crystal, system, functional, remark, initial-state Ga 1s binding-energy shift (relative to its element's mean in the defect-free film) [eV], initial-state Ga 1s binding-energy shift (relative to the same atom without the defect) [eV]
amorphous InGaZnO4, "Ga atom (bonded to 4 O; 2.84 Å from the defect) at an O vacancy (charge 0; the missing O was bonded to 1 In and 2 Zn; nearest metals Zn at 1.9 Å, In at 1.9 Å, Zn at 2.3 Å, Ga at 2.8 Å and Ga at 3.0 Å)", r2SCAN, not checked against measurements; a learned potential made the glass; with the core hole its sign may differ, 0.10, 0.09